Relaxed structures from a DFT study of an adlayer of EtCp on Rh(100)

They can include metastable forms and reference structures, such as a clean host or a free molecule. Learned potentials proposed many of the starting structures, and made any amorphous part.

A slab (C42H54Rh125), relaxed in rev-vdW-DF2 with the first 75 atoms held:
221
Lattice="13.4753 0 0 0 13.4753 0 0 0 27.5" pbc="T T F"
Rh 0 0 6
Rh 2.695 0 6
Rh 5.39 0 6
Rh 8.085 0 6
Rh 10.78 0 6
Rh 0 2.695 6
Rh 2.695 2.695 6
Rh 5.39 2.695 6
Rh 8.085 2.695 6
Rh 10.78 2.695 6
Rh 0 5.39 6
Rh 2.695 5.39 6
Rh 5.39 5.39 6
Rh 8.085 5.39 6
Rh 10.78 5.39 6
Rh 0 8.085 6
Rh 2.695 8.085 6
Rh 5.39 8.085 6
Rh 8.085 8.085 6
Rh 10.78 8.085 6
Rh 0 10.78 6
Rh 2.695 10.78 6
Rh 5.39 10.78 6
Rh 8.085 10.78 6
Rh 10.78 10.78 6
Rh 1.348 1.348 7.906
Rh 4.043 1.348 7.906
Rh 6.738 1.348 7.906
Rh 9.433 1.348 7.906
Rh 12.128 1.348 7.906
Rh 1.348 4.043 7.906
Rh 4.043 4.043 7.906
Rh 6.738 4.043 7.906
Rh 9.433 4.043 7.906
Rh 12.128 4.043 7.906
Rh 1.348 6.738 7.906
Rh 4.043 6.738 7.906
Rh 6.738 6.738 7.906
Rh 9.433 6.738 7.906
Rh 12.128 6.738 7.906
Rh 1.348 9.433 7.906
Rh 4.043 9.433 7.906
Rh 6.738 9.433 7.906
Rh 9.433 9.433 7.906
Rh 12.128 9.433 7.906
Rh 1.348 12.128 7.906
Rh 4.043 12.128 7.906
Rh 6.738 12.128 7.906
Rh 9.433 12.128 7.906
Rh 12.128 12.128 7.906
Rh 0 0 9.811
Rh 2.695 0 9.811
Rh 5.39 0 9.811
Rh 8.085 0 9.811
Rh 10.78 0 9.811
Rh 0 2.695 9.811
Rh 2.695 2.695 9.811
Rh 5.39 2.695 9.811
Rh 8.085 2.695 9.811
Rh 10.78 2.695 9.811
Rh 0 5.39 9.811
Rh 2.695 5.39 9.811
Rh 5.39 5.39 9.811
Rh 8.085 5.39 9.811
Rh 10.78 5.39 9.811
Rh 0 8.085 9.811
Rh 2.695 8.085 9.811
Rh 5.39 8.085 9.811
Rh 8.085 8.085 9.811
Rh 10.78 8.085 9.811
Rh 0 10.78 9.811
Rh 2.695 10.78 9.811
Rh 5.39 10.78 9.811
Rh 8.085 10.78 9.811
Rh 10.78 10.78 9.811
Rh 1.351 1.346 11.725
Rh 4.031 1.339 11.736
Rh 6.725 1.349 11.727
Rh 12.13 1.333 11.71
Rh 9.415 1.359 11.698
Rh 1.366 4.042 11.705
Rh 4.058 4.045 11.705
Rh 6.751 4.04 11.741
Rh 12.119 4.05 11.706
Rh 9.428 4.06 11.726
Rh 4.067 6.744 11.738
Rh 6.75 6.748 11.747
Rh 1.365 6.757 11.747
Rh 12.129 6.77 11.744
Rh 6.722 9.421 11.734
Rh 9.462 9.408 11.711
Rh 4.037 9.456 11.745
Rh 1.352 12.118 11.733
Rh 6.706 12.128 11.729
Rh 9.434 12.147 11.715
Rh 12.11 12.124 11.721
Rh 9.465 6.763 11.757
Rh 1.342 9.418 11.754
Rh 12.117 9.388 11.771
Rh 4.027 12.112 11.754
Rh 10.761 2.695 13.541
Rh 13.472 2.685 13.486
Rh 8.104 5.421 13.549
Rh 8.11 10.791 13.464
Rh 13.443 10.784 13.528
Rh 5.371 13.462 13.543
Rh 2.637 0.004 13.598
Rh 8.062 0.017 13.588
Rh 10.734 0.052 13.578
Rh 2.676 2.698 13.625
Rh 5.389 2.687 13.573
Rh 0.056 5.343 13.562
Rh 2.761 5.379 13.571
Rh 5.424 5.354 13.648
Rh 10.812 5.414 13.565
Rh 2.705 8.078 13.585
Rh 5.452 8.072 13.619
Rh 8.142 8.126 13.605
Rh 10.766 10.773 13.573
Rh 13.404 0.053 13.671
Rh 8.077 2.751 13.656
Rh 0.037 8.013 13.699
Rh 5.462 10.808 13.73
Rh 2.602 10.843 13.769
Rh 10.845 8.069 14.191
C 3.99 8.214 15.438
C 3.159 9.414 15.415
C 8.674 10.57 15.423
C 10.239 0.807 15.514
C 10.226 2.288 15.53
C 12.69 4.824 15.54
C 3.415 4.903 15.546
C 8.383 9.133 15.506
C 4.098 10.565 15.5
C 0.221 11.339 15.515
C 8.841 0.348 15.555
C 8.001 1.522 15.622
C 3.869 2.594 15.604
C 5.143 3.292 15.57
C 2.81 3.565 15.602
C 4.891 4.758 15.641
C 11.459 5.6 15.556
C 0.333 5.709 15.607
C 5.373 8.612 15.642
C 10.127 10.729 15.581
C 1.662 11.633 15.563
C 13.033 12.619 15.634
C 1.853 13.108 15.563
C 0.506 0.212 15.74
C 8.819 2.718 15.67
C 11.864 7.017 15.738
C 13.35 7.109 15.694
H 12.724 3.766 15.789
C 5.429 10.082 15.787
H 0.534 2.332 15.937
H 3.618 7.294 15.874
C 10.66 9.42 15.936
H 8 11.279 15.897
H 6.984 1.455 15.999
H 3.782 1.571 15.962
H 8.767 4.842 15.996
H 1.281 5.415 16.034
C 9.581 8.445 15.98
H 7.46 8.834 15.977
H 2.254 9.391 16.011
H 3.844 11.495 15.994
H 12.021 12.679 16.002
H 10.984 2.808 16.128
H 5.98 2.873 16.12
H 1.852 3.413 16.091
H 10.602 5.216 16.113
H 13.301 10.482 16.069
H 10.525 11.62 16.071
H 8.585 12.934 16.127
H 2.674 0.016 16.187
H 10.933 0.338 16.213
H 2.979 5.685 16.178
H 6.028 7.958 16.217
H 6.284 12.673 16.162
H 2.159 11.137 16.398
C 0.212 1.458 16.524
C 8.454 3.91 16.506
H 11.582 9.357 16.512
H 12.598 1.552 16.64
H 7.367 3.968 16.566
H 6.586 5.728 16.632
H 11.489 7.462 16.654
H 1.636 7.761 16.73
C 5.522 5.518 16.809
H 8.312 6.951 16.804
C 0.546 7.854 16.845
H 0.316 8.93 16.829
H 5.029 6.492 16.899
C 9.256 7.447 17.083
C 6.026 10.699 17.051
C 5.98 12.228 17.127
H 9.987 6.644 17.221
H 7.044 10.341 17.24
H 4.968 12.601 17.349
H 1.968 1.481 17.838
C 0.871 1.477 17.909
C 9.019 3.848 17.933
H 10.119 3.88 17.946
H 5.422 10.281 17.884
H 6.645 12.604 17.92
H 5.863 3.835 18.197
C 5.329 4.796 18.153
C 0.174 7.285 18.226
H 4.262 4.589 18.333
H 0.394 6.208 18.283
H 8.706 2.917 18.433
C 9.084 8.165 18.43
H 8.323 8.959 18.375
H 0.573 0.594 18.497
H 0.568 2.376 18.468
H 8.65 4.695 18.532
H 12.581 7.419 18.455
H 10.028 8.632 18.752
H 5.696 5.422 18.981
H 0.749 7.791 19.016
H 8.774 7.454 19.211

A slab (C42H54Rh125), relaxed in rev-vdW-DF2 with the first 75 atoms held:
221
Lattice="13.4753 0 0 0 13.4753 0 0 0 27.5" pbc="T T F"
Rh 0 0 6
Rh 2.695 0 6
Rh 5.39 0 6
Rh 8.085 0 6
Rh 10.78 0 6
Rh 0 2.695 6
Rh 2.695 2.695 6
Rh 5.39 2.695 6
Rh 8.085 2.695 6
Rh 10.78 2.695 6
Rh 0 5.39 6
Rh 2.695 5.39 6
Rh 5.39 5.39 6
Rh 8.085 5.39 6
Rh 10.78 5.39 6
Rh 0 8.085 6
Rh 2.695 8.085 6
Rh 5.39 8.085 6
Rh 8.085 8.085 6
Rh 10.78 8.085 6
Rh 0 10.78 6
Rh 2.695 10.78 6
Rh 5.39 10.78 6
Rh 8.085 10.78 6
Rh 10.78 10.78 6
Rh 1.348 1.348 7.906
Rh 4.043 1.348 7.906
Rh 6.738 1.348 7.906
Rh 9.433 1.348 7.906
Rh 12.128 1.348 7.906
Rh 1.348 4.043 7.906
Rh 4.043 4.043 7.906
Rh 6.738 4.043 7.906
Rh 9.433 4.043 7.906
Rh 12.128 4.043 7.906
Rh 1.348 6.738 7.906
Rh 4.043 6.738 7.906
Rh 6.738 6.738 7.906
Rh 9.433 6.738 7.906
Rh 12.128 6.738 7.906
Rh 1.348 9.433 7.906
Rh 4.043 9.433 7.906
Rh 6.738 9.433 7.906
Rh 9.433 9.433 7.906
Rh 12.128 9.433 7.906
Rh 1.348 12.128 7.906
Rh 4.043 12.128 7.906
Rh 6.738 12.128 7.906
Rh 9.433 12.128 7.906
Rh 12.128 12.128 7.906
Rh 0 0 9.811
Rh 2.695 0 9.811
Rh 5.39 0 9.811
Rh 8.085 0 9.811
Rh 10.78 0 9.811
Rh 0 2.695 9.811
Rh 2.695 2.695 9.811
Rh 5.39 2.695 9.811
Rh 8.085 2.695 9.811
Rh 10.78 2.695 9.811
Rh 0 5.39 9.811
Rh 2.695 5.39 9.811
Rh 5.39 5.39 9.811
Rh 8.085 5.39 9.811
Rh 10.78 5.39 9.811
Rh 0 8.085 9.811
Rh 2.695 8.085 9.811
Rh 5.39 8.085 9.811
Rh 8.085 8.085 9.811
Rh 10.78 8.085 9.811
Rh 0 10.78 9.811
Rh 2.695 10.78 9.811
Rh 5.39 10.78 9.811
Rh 8.085 10.78 9.811
Rh 10.78 10.78 9.811
Rh 1.346 1.349 11.733
Rh 9.435 1.337 11.705
Rh 12.135 1.319 11.74
Rh 4.038 1.353 11.713
Rh 6.749 1.355 11.72
Rh 1.354 4.038 11.727
Rh 4.041 4.05 11.698
Rh 12.139 4.022 11.714
Rh 6.743 4.065 11.721
Rh 9.44 4.059 11.716
Rh 1.347 6.745 11.749
Rh 4.048 6.743 11.742
Rh 12.124 6.746 11.733
Rh 1.327 9.42 11.746
Rh 4.033 9.444 11.7
Rh 6.733 9.434 11.737
Rh 9.444 9.4 11.733
Rh 1.337 12.116 11.74
Rh 4.036 12.133 11.717
Rh 9.434 12.139 11.728
Rh 12.116 12.124 11.749
Rh 6.743 12.154 11.729
Rh 6.756 6.774 11.775
Rh 9.446 6.768 11.77
Rh 12.119 9.396 11.763
Rh 2.699 0.011 13.514
Rh 5.384 0.013 13.524
Rh 0.001 2.653 13.536
Rh 5.383 2.705 13.541
Rh 8.098 5.4 13.547
Rh 10.812 5.36 13.549
Rh 8.081 10.805 13.505
Rh 13.45 10.754 13.542
Rh 8.094 2.728 13.554
Rh 10.756 2.692 13.564
Rh 0.047 5.33 13.608
Rh 2.748 5.388 13.578
Rh 5.41 5.358 13.609
Rh 2.703 8.127 13.577
Rh 5.341 8.141 13.605
Rh 5.367 10.802 13.577
Rh 10.745 10.751 13.578
Rh 10.781 13.469 13.609
Rh 8.048 0.045 13.669
Rh 2.693 2.676 13.658
Rh 13.459 8.029 13.679
Rh 8.067 8.092 13.723
Rh 2.658 10.818 13.659
Rh 13.473 13.44 13.667
Rh 10.827 8.025 13.966
C 10.532 1.035 15.535
C 10.056 2.414 15.544
C 5 3.186 15.546
C 11.481 5.426 15.526
C 4.666 8.819 15.529
C 9.895 10.529 15.515
C 8.421 10.617 15.523
H 1.347 12.668 15.486
C 9.372 0.17 15.598
C 8.576 2.384 15.572
C 3.631 2.67 15.65
C 2.726 3.784 15.643
C 4.936 4.67 15.581
C 12.837 4.873 15.6
C 3.498 5.027 15.554
C 11.61 6.892 15.641
C 3.19 8.69 15.554
C 7.914 9.254 15.629
C 4.966 10.271 15.596
C 8.161 0.963 15.667
C 0.293 5.965 15.651
C 13.056 7.255 15.685
C 10.243 9.12 15.718
C 2.633 10.052 15.682
C 3.712 10.997 15.742
C 8.992 8.335 15.819
C 0.396 13.142 15.785
H 13.037 3.848 15.927
H 3.144 13.096 15.873
H 11.483 0.774 15.994
H 1.716 3.749 16.043
H 1.304 5.886 16.038
H 6.934 9.034 16.033
H 10.509 11.271 16.037
H 7.892 11.43 16.026
H 6.051 0.854 16.098
H 3.402 1.699 16.093
H 5.806 2.708 16.106
H 8.036 3.156 16.132
H 10.603 3.154 16.131
H 10.673 4.95 16.092
H 3.195 5.918 16.112
H 2.756 7.869 16.136
H 1.647 10.253 16.104
H 5.833 10.647 16.148
H 9.426 12.674 16.07
H 1.107 1.77 16.201
H 5.233 8.132 16.172
H 6.864 5 16.446
H 11.048 8.982 16.436
H 12.762 11.262 16.36
C 3.698 12.33 16.449
C 7.006 0.515 16.531
C 0.463 0.946 16.492
H 9.293 6.268 16.477
H 5.812 6.416 16.474
H 11.039 7.254 16.489
H 4.734 12.694 16.487
H 6.952 12.891 16.513
C 5.824 5.327 16.616
H 7.675 6.904 16.611
C 12.976 12.306 16.587
C 8.728 7.17 16.742
H 1.069 8.437 16.69
H 12.963 9.191 16.663
C 0.002 8.224 16.781
C 13.114 0.882 17.59
C 12.517 13.034 17.665
H 2.05 11.968 17.844
C 3.116 12.239 17.865
C 7.135 0.982 17.989
H 7.145 2.079 18.064
C 5.399 5 18.056
H 11.137 10.567 18.097
H 5.401 3.915 18.239
C 8.958 7.543 18.215
C 13.236 7.663 18.192
H 12.938 1.68 18.314
H 4.383 5.371 18.264
H 0.313 6.722 18.338
H 8.07 0.609 18.438
H 12.173 7.455 18.383
H 10.005 7.816 18.416
H 3.201 13.21 18.376
H 8.333 8.404 18.501
H 3.655 11.485 18.461
H 10.549 12.991 18.502
H 6.293 0.609 18.591
C 11.563 12.612 18.744
H 6.084 5.469 18.779
H 8.699 6.699 18.873
H 0.103 8.379 18.954
C 11.494 11.104 18.987
H 12.486 10.704 19.244
H 11.844 13.123 19.681
H 10.805 10.868 19.812

A slab (C49H63Rh125), relaxed in rev-vdW-DF2 with the first 75 atoms held:
237
Lattice="13.4753 0 0 0 13.4753 0 0 0 27.5" pbc="T T F"
Rh 0 0 6
Rh 2.695 0 6
Rh 5.39 0 6
Rh 8.085 0 6
Rh 10.78 0 6
Rh 0 2.695 6
Rh 2.695 2.695 6
Rh 5.39 2.695 6
Rh 8.085 2.695 6
Rh 10.78 2.695 6
Rh 0 5.39 6
Rh 2.695 5.39 6
Rh 5.39 5.39 6
Rh 8.085 5.39 6
Rh 10.78 5.39 6
Rh 0 8.085 6
Rh 2.695 8.085 6
Rh 5.39 8.085 6
Rh 8.085 8.085 6
Rh 10.78 8.085 6
Rh 0 10.78 6
Rh 2.695 10.78 6
Rh 5.39 10.78 6
Rh 8.085 10.78 6
Rh 10.78 10.78 6
Rh 1.348 1.348 7.906
Rh 4.043 1.348 7.906
Rh 6.738 1.348 7.906
Rh 9.433 1.348 7.906
Rh 12.128 1.348 7.906
Rh 1.348 4.043 7.906
Rh 4.043 4.043 7.906
Rh 6.738 4.043 7.906
Rh 9.433 4.043 7.906
Rh 12.128 4.043 7.906
Rh 1.348 6.738 7.906
Rh 4.043 6.738 7.906
Rh 6.738 6.738 7.906
Rh 9.433 6.738 7.906
Rh 12.128 6.738 7.906
Rh 1.348 9.433 7.906
Rh 4.043 9.433 7.906
Rh 6.738 9.433 7.906
Rh 9.433 9.433 7.906
Rh 12.128 9.433 7.906
Rh 1.348 12.128 7.906
Rh 4.043 12.128 7.906
Rh 6.738 12.128 7.906
Rh 9.433 12.128 7.906
Rh 12.128 12.128 7.906
Rh 0 0 9.811
Rh 2.695 0 9.811
Rh 5.39 0 9.811
Rh 8.085 0 9.811
Rh 10.78 0 9.811
Rh 0 2.695 9.811
Rh 2.695 2.695 9.811
Rh 5.39 2.695 9.811
Rh 8.085 2.695 9.811
Rh 10.78 2.695 9.811
Rh 0 5.39 9.811
Rh 2.695 5.39 9.811
Rh 5.39 5.39 9.811
Rh 8.085 5.39 9.811
Rh 10.78 5.39 9.811
Rh 0 8.085 9.811
Rh 2.695 8.085 9.811
Rh 5.39 8.085 9.811
Rh 8.085 8.085 9.811
Rh 10.78 8.085 9.811
Rh 0 10.78 9.811
Rh 2.695 10.78 9.811
Rh 5.39 10.78 9.811
Rh 8.085 10.78 9.811
Rh 10.78 10.78 9.811
Rh 1.344 1.34 11.72
Rh 4.053 1.341 11.691
Rh 12.131 1.33 11.706
Rh 6.746 1.362 11.741
Rh 9.424 1.362 11.728
Rh 1.354 4.04 11.744
Rh 4.062 4.047 11.734
Rh 9.454 4.074 11.746
Rh 12.156 4.056 11.739
Rh 1.331 6.714 11.72
Rh 4.066 6.732 11.691
Rh 12.108 6.737 11.731
Rh 1.317 9.426 11.738
Rh 4.025 9.444 11.712
Rh 6.718 9.423 11.727
Rh 9.428 9.421 11.722
Rh 12.12 9.427 11.746
Rh 1.319 12.124 11.736
Rh 4.024 12.119 11.715
Rh 6.725 12.139 11.723
Rh 9.423 12.142 11.719
Rh 12.124 12.123 11.75
Rh 6.744 4.053 11.772
Rh 6.748 6.73 11.766
Rh 9.443 6.75 11.754
Rh 2.701 0.015 13.533
Rh 8.095 0.029 13.525
Rh 10.802 2.657 13.543
Rh 2.695 8.067 13.502
Rh 5.349 10.778 13.505
Rh 10.735 10.794 13.522
Rh 0.006 2.668 13.557
Rh 2.739 2.657 13.586
Rh 5.363 2.66 13.577
Rh 8.149 2.709 13.642
Rh 2.735 5.425 13.563
Rh 8.153 5.412 13.61
Rh 5.387 8.114 13.635
Rh 8.082 8.137 13.589
Rh 13.465 8.055 13.561
Rh -0.001 10.759 13.649
Rh 2.678 10.836 13.608
Rh 13.472 13.434 13.638
Rh 0.073 5.31 13.693
Rh 10.821 5.34 13.67
Rh 5.346 5.378 13.688
Rh 7.973 10.834 13.668
Rh 5.431 13.444 13.666
Rh 10.74 13.468 13.66
Rh 10.729 8.162 13.788
H 6.931 5.385 15.315
H 0.577 9.152 15.349
H 7.103 2.878 15.393
C 3.069 0.485 15.535
C 3.351 1.94 15.519
C 11.189 1.962 15.496
C 12.598 2.346 15.477
C 3.213 6.165 15.499
C 11.081 6.562 15.542
C 13.414 6.783 15.48
C 3.055 7.634 15.511
C 12.172 7.557 15.451
H 2.951 10.169 15.456
C 10.137 10.544 15.496
C 12.529 0.011 15.613
C 13.407 1.15 15.562
C 4.827 2.079 15.562
C 5.357 7.153 15.639
C 4.393 8.21 15.58
C 8.445 8.858 15.568
C 9.908 9.086 15.567
C 8.823 11.177 15.598
C 4.342 13.263 15.609
C 11.133 0.492 15.694
C 5.414 0.732 15.7
C 7.88 4.943 15.713
C 11.658 5.25 15.674
C 4.652 5.857 15.704
C 0.684 10.191 15.706
C 7.806 10.172 15.749
C 7.939 3.492 15.804
C 13.124 5.388 15.779
H 0.821 7.205 15.947
C 2.05 10.679 15.87
H 8.694 12.203 15.922
H 0.922 1.18 15.997
H 10.46 2.573 16.037
H 12.912 3.248 15.965
H 10.123 6.751 16.008
H 4.548 9.214 15.964
H 10.998 10.973 16.016
H 4.413 12.234 15.956
H 2.223 0.045 16.066
H 2.743 2.615 16.141
H 5.259 2.888 16.146
H 2.509 5.552 16.062
H 6.343 7.267 16.084
H 2.271 8.123 16.097
H 12.175 8.454 16.068
H 12.818 12.541 16.077
H 7.497 0.998 16.151
H 11.103 4.461 16.182
H 8.065 8.03 16.176
H 10.422 8.593 16.397
H 5.947 11.082 16.434
C 6.625 0.454 16.544
H 6.866 12.864 16.456
H 1.032 3.881 16.634
C 6.676 10.315 16.738
H 6.137 9.364 16.8
C 10.37 0.063 16.94
H 9.309 0.336 16.852
C 0.447 4.766 16.936
C 8.458 5.454 16.912
C 13.454 10.591 16.899
C 8.566 3.181 17.031
H 4.144 4.201 16.967
H 5.889 4.556 16.979
C 4.888 5.011 16.954
H 12.424 10.337 17.142
C 2.116 11.366 17.087
H 10.416 12.451 17.077
H 8.505 6.498 17.224
H 1.187 5.516 17.255
H 8.716 2.188 17.446
H 3.005 11.809 17.536
C 8.877 4.383 17.713
C 0.842 11.303 17.728
C 6.373 0.801 18.019
H 12.351 3.631 17.982
H 6.143 1.869 18.145
C 7.228 10.627 18.139
C 10.959 0.718 18.202
H 10.87 1.813 18.169
C 13.068 4.443 18.169
C 4.708 5.847 18.233
H 3.732 6.359 18.248
H 7.766 11.585 18.163
H 12.025 0.472 18.31
H 5.491 6.614 18.323
H 5.527 0.216 18.415
H 12.496 5.328 18.489
H 7.933 9.841 18.457
H 7.257 0.573 18.636
H 6.412 10.671 18.877
H 0.24 4.133 19.003
H 0.442 12.992 18.978
H 10.434 0.362 19.103
C 9.406 4.487 19.113
H 4.767 5.199 19.121
H 11.855 11.52 19.114
C 0.533 11.892 19.073
H 10.233 3.772 19.264
H 9.829 5.493 19.272
C 12.747 11.332 19.731
H 1.4 11.734 19.738
H 12.831 10.245 19.875
H 7.898 3.205 20.037
H 7.488 4.933 20.055
C 8.316 4.216 20.162
H 12.574 11.796 20.712
H 8.715 4.297 21.184

A slab (C49H63Rh125), relaxed in rev-vdW-DF2 with the first 75 atoms held:
237
Lattice="13.4753 0 0 0 13.4753 0 0 0 27.5" pbc="T T F"
Rh 0 0 6
Rh 2.695 0 6
Rh 5.39 0 6
Rh 8.085 0 6
Rh 10.78 0 6
Rh 0 2.695 6
Rh 2.695 2.695 6
Rh 5.39 2.695 6
Rh 8.085 2.695 6
Rh 10.78 2.695 6
Rh 0 5.39 6
Rh 2.695 5.39 6
Rh 5.39 5.39 6
Rh 8.085 5.39 6
Rh 10.78 5.39 6
Rh 0 8.085 6
Rh 2.695 8.085 6
Rh 5.39 8.085 6
Rh 8.085 8.085 6
Rh 10.78 8.085 6
Rh 0 10.78 6
Rh 2.695 10.78 6
Rh 5.39 10.78 6
Rh 8.085 10.78 6
Rh 10.78 10.78 6
Rh 1.348 1.348 7.906
Rh 4.043 1.348 7.906
Rh 6.738 1.348 7.906
Rh 9.433 1.348 7.906
Rh 12.128 1.348 7.906
Rh 1.348 4.043 7.906
Rh 4.043 4.043 7.906
Rh 6.738 4.043 7.906
Rh 9.433 4.043 7.906
Rh 12.128 4.043 7.906
Rh 1.348 6.738 7.906
Rh 4.043 6.738 7.906
Rh 6.738 6.738 7.906
Rh 9.433 6.738 7.906
Rh 12.128 6.738 7.906
Rh 1.348 9.433 7.906
Rh 4.043 9.433 7.906
Rh 6.738 9.433 7.906
Rh 9.433 9.433 7.906
Rh 12.128 9.433 7.906
Rh 1.348 12.128 7.906
Rh 4.043 12.128 7.906
Rh 6.738 12.128 7.906
Rh 9.433 12.128 7.906
Rh 12.128 12.128 7.906
Rh 0 0 9.811
Rh 2.695 0 9.811
Rh 5.39 0 9.811
Rh 8.085 0 9.811
Rh 10.78 0 9.811
Rh 0 2.695 9.811
Rh 2.695 2.695 9.811
Rh 5.39 2.695 9.811
Rh 8.085 2.695 9.811
Rh 10.78 2.695 9.811
Rh 0 5.39 9.811
Rh 2.695 5.39 9.811
Rh 5.39 5.39 9.811
Rh 8.085 5.39 9.811
Rh 10.78 5.39 9.811
Rh 0 8.085 9.811
Rh 2.695 8.085 9.811
Rh 5.39 8.085 9.811
Rh 8.085 8.085 9.811
Rh 10.78 8.085 9.811
Rh 0 10.78 9.811
Rh 2.695 10.78 9.811
Rh 5.39 10.78 9.811
Rh 8.085 10.78 9.811
Rh 10.78 10.78 9.811
Rh 1.345 1.34 11.72
Rh 4.054 1.341 11.691
Rh 12.131 1.331 11.706
Rh 6.747 1.362 11.74
Rh 9.425 1.363 11.728
Rh 1.353 4.04 11.743
Rh 4.062 4.048 11.734
Rh 9.454 4.074 11.746
Rh 12.155 4.055 11.739
Rh 1.331 6.714 11.72
Rh 4.065 6.732 11.691
Rh 12.107 6.737 11.731
Rh 1.317 9.426 11.739
Rh 4.025 9.444 11.713
Rh 6.718 9.423 11.727
Rh 9.427 9.421 11.722
Rh 12.119 9.427 11.747
Rh 1.321 12.123 11.736
Rh 4.024 12.118 11.715
Rh 6.725 12.139 11.723
Rh 9.423 12.142 11.718
Rh 12.125 12.123 11.749
Rh 6.744 4.053 11.771
Rh 6.747 6.73 11.766
Rh 9.442 6.75 11.755
Rh 2.703 0.016 13.533
Rh 8.096 0.029 13.525
Rh 10.802 2.657 13.545
Rh 2.694 8.067 13.503
Rh 5.349 10.778 13.505
Rh 10.734 10.794 13.522
Rh 0.008 2.67 13.558
Rh 2.74 2.658 13.585
Rh 5.364 2.662 13.575
Rh 8.15 2.709 13.642
Rh 2.735 5.425 13.562
Rh 8.152 5.411 13.61
Rh 5.386 8.114 13.636
Rh 8.08 8.137 13.588
Rh 13.465 8.055 13.562
Rh 2.677 10.837 13.612
Rh 13.473 13.435 13.634
Rh 0.072 5.312 13.691
Rh 10.82 5.341 13.669
Rh 5.345 5.378 13.689
Rh 7.972 10.834 13.668
Rh 13.473 10.761 13.651
Rh 5.433 13.445 13.665
Rh 10.742 13.469 13.659
Rh 10.728 8.161 13.789
H 6.926 5.378 15.316
H 7.11 2.872 15.398
H 0.538 9.171 15.363
H 2.933 10.142 15.444
C 3.073 0.492 15.534
C 3.357 1.947 15.518
C 11.188 1.96 15.498
C 12.593 2.356 15.477
C 3.21 6.164 15.499
C 11.078 6.564 15.543
C 13.41 6.791 15.481
C 3.051 7.632 15.511
C 12.165 7.561 15.455
C 10.135 10.539 15.495
C 12.545 0.02 15.607
C 13.413 1.167 15.556
C 4.833 2.084 15.561
C 5.354 7.152 15.639
C 4.389 8.209 15.581
C 8.437 8.859 15.567
C 9.901 9.082 15.566
C 8.823 11.176 15.598
C 4.346 13.269 15.607
C 11.145 0.489 15.692
C 5.419 0.737 15.699
C 7.877 4.941 15.713
C 11.657 5.253 15.671
C 4.649 5.857 15.704
C 0.672 10.204 15.723
C 7.803 10.175 15.749
C 7.943 3.49 15.807
C 13.123 5.394 15.778
H 0.815 7.214 15.949
C 2.046 10.676 15.862
H 8.698 12.203 15.922
H 0.929 1.205 15.988
H 10.455 2.564 16.041
H 12.9 3.261 15.963
H 10.118 6.749 16.009
H 4.543 9.213 15.965
H 10.999 10.963 16.015
H 4.417 12.24 15.952
H 2.226 0.054 16.066
H 2.749 2.623 16.14
H 5.266 2.894 16.144
H 2.507 5.55 16.06
H 6.34 7.267 16.085
H 2.267 8.121 16.097
H 12.166 8.458 16.072
H 12.842 12.555 16.074
H 7.504 0.998 16.153
H 11.104 4.463 16.179
H 8.055 8.032 16.175
H 10.412 8.588 16.397
H 5.944 11.087 16.429
C 6.629 0.456 16.544
H 6.867 12.866 16.458
H 1.028 3.886 16.635
C 6.67 10.32 16.735
H 6.131 9.37 16.796
C 10.389 0.05 16.939
H 9.33 0.332 16.863
C 0.445 4.772 16.936
C 8.457 5.456 16.91
C 13.465 10.627 16.92
C 8.575 3.183 17.032
H 4.143 4.201 16.97
H 5.887 4.56 16.984
C 4.885 5.013 16.956
C 2.14 11.373 17.073
H 10.429 12.437 17.064
H 8.5 6.5 17.22
H 12.432 10.401 17.186
H 1.186 5.521 17.253
H 8.733 2.192 17.448
H 3.041 11.813 17.499
C 8.883 4.388 17.711
C 0.874 11.336 17.73
C 6.376 0.806 18.019
H 12.346 3.643 17.984
H 6.149 1.876 18.143
C 7.218 10.63 18.138
C 10.994 0.683 18.205
H 10.917 1.779 18.188
C 13.065 4.454 18.169
C 4.7 5.851 18.233
H 3.722 6.359 18.246
H 7.759 11.587 18.164
H 12.058 0.423 18.304
H 5.48 6.621 18.323
H 5.526 0.226 18.413
H 12.496 5.34 18.488
H 7.919 9.842 18.46
H 7.258 0.576 18.638
H 6.4 10.678 18.873
H 0.236 4.143 19.004
H 10.471 0.32 19.104
C 9.416 4.497 19.109
H 4.761 5.205 19.122
C 0.586 11.91 19.084
H 0.794 12.997 19.082
H 9.881 5.488 19.249
H 10.212 3.752 19.274
H 12.987 11.8 19.305
H 7.518 5.045 20.038
H 2.489 11.369 20.016
H 7.853 3.301 20.055
C 8.314 4.295 20.161
H 1.2 10.17 20.245
C 1.411 11.249 20.198
H 8.715 4.38 21.182
H 1.181 11.69 21.178
